Task: estimate the r2SCAN+U result for Ru$_{2}$CuCsO$_{8}$ (R$\bar{3}$, no. 148).
Answer: Cu atomic magnetic moment μ(Cu) -0.34 Bohr magnetons and Ru atomic magnetic moment μ(Ru) 0.49 Bohr magnetons

Q: What does r²SCAN give for RuNbLa (P4/nmm, no. 129)?
A: The imaginary part of the dielectric constant due to interband transitions at 0.5 eV is 38, the imaginary part of the dielectric constant due to interband transitions at 0.75 eV is 29, the imaginary part of the dielectric constant due to interband transitions at 1 eV is 23, the imaginary part of the dielectric constant due to interband transitions at 1.25 eV is 25, the imaginary part of the dielectric constant due to interband transitions at 1.5 eV is 27 and the imaginary part of the dielectric constant due to interband transitions at 2 eV is 23.

Task: estimate the r²SCAN result for Cr$_{5}$GeB$_{2}$ (I4/mcm, no. 140).
Answer: average partial charge on chromium by Bader partitioning 0.69 e, average partial charge on germanium by Bader partitioning -1.15 e and average partial charge on boron by Bader partitioning -1.16 e

Q: What does HSE give for ULi$_{7}$S$_{6}$ (R3, no. 146)?
A: The calculated energy gap is 3.0 eV.